When P-4m2 Si3Ge(210) [diamond structure (310)] on P42/mnm GeO2(100) is calculated with r2SCAN+rVV10 with HSE06 band edges, the valence band step from the substrate to the film is 3.64 eV and the conduction band step from the substrate to the film is 0.719 eV.
We ran r2SCAN+rVV10 with HSE06 band edges on Ia-3 Gd2O3(110) on Cc Ga2Se3(010) (remark: 4f levels left out) and found that its valence band step from the substrate to the film is -2.21 eV and its conduction band step from the substrate to the film is 1.13 eV.
We ran r2SCAN+rVV10 with HSE06 band edges on hexagonal WS$_{2}$(0001) grown on tetragonal SrCu$_{2}$O$_{2}$(100) and found that its valence band step from the substrate to the film is -0.383 eV and its conduction band step from the substrate to the film is -1.97 eV.
When tetragonal BaMoO$_{4}$(001) grown on cubic SrTiO$_{3}$(100) is calculated with r2SCAN+rVV10 with HSE06 band edges, the valence band step from the substrate to the film is -1.38 eV and the conduction band step from the substrate to the film is 0.813 eV.
When tetragonal TlInTe$_{2}$(100) grown on orthorhombic P(010) is calculated with r2SCAN+rVV10 with HSE06 band edges, the valence band step from the substrate to the film is -0.775 eV and the conduction band step from the substrate to the film is -0.255 eV.
We ran r2SCAN+rVV10 with HSE06 band edges on tetragonal Zr$_{3}$GeO$_{8}$(001) grown on tetragonal CaO$_{2}$(001) and found that its valence band step from the substrate to the film is -1.80 eV and its conduction band step from the substrate to the film is -1.19 eV.
When tetragonal ScVO$_{4}$(100) grown on TiO$_{2}$(110) (P4$_{2}$/mnm) is calculated with r2SCAN+rVV10 with HSE06 band edges, the valence band step from the substrate to the film is -0.865 eV and the conduction band step from the substrate to the film is -0.100 eV.
When cubic ZnTe(110) grown on cubic C(110) is calculated with r2SCAN+rVV10 with HSE06 band edges, the valence band step from the substrate to the film is 0.192 eV and the conduction band step from the substrate to the film is -3.08 eV.
When Fm-3m PbSe(110) on I-43d Sc4C3(110) is calculated with r2SCAN+rVV10 with HSE06 band edges, the valence band step from the substrate to the film is -0.772 eV and the conduction band step from the substrate to the film is -1.43 eV.
When tetragonal MgF$_{2}$(101) grown on apatite Ca$_{5}$P$_{3}$O$_{12}$F(10$\bar{1}$1) is calculated with r2SCAN+rVV10 with HSE06 band edges, the valence band step from the substrate to the film is -2.16 eV and the conduction band step from the substrate to the film is -0.0766 eV.
When rhombohedral NiCl$_{2}$(0001) grown on rhombohedral CuInO$_{2}$(01$\bar{1}$2) is calculated with r2SCAN+rVV10 with HSE06 band edges, the valence band step from the substrate to the film is -2.12 eV and the conduction band step from the substrate to the film is 0.429 eV.
We ran r2SCAN+rVV10 with HSE06 band edges on cubic GaP(110) grown on orthorhombic MgSiN$_{2}$(010) and found that its valence band step from the substrate to the film is 1.70 eV and its conduction band step from the substrate to the film is -1.68 eV.